Calculated properties

| Crystal | Case | Method | O 1s binding energy (referenced to the vacuum level, calibrated to one measured line) [eV] | O 1s binding energy shift relative to O bonded to 2 H in gas-phase H2O [eV] | O 1s XPS shift due to initial-state effects, relative to O with 2 bonded H neighbors in H2O vapor [eV] | Final-state contribution to the O 1s core-level shift relative to O bonded to 2 H in gas-phase H2O [eV] |
|---|---|---|---|---|---|---|
| gaseous isocyanic acid (HNCO) | O atom (bonded to C), isolated molecule | r2SCAN ΔSCF on r2SCAN+rVV10 geometries | 540.33 | 0.43 | 1.49 | -1.06 |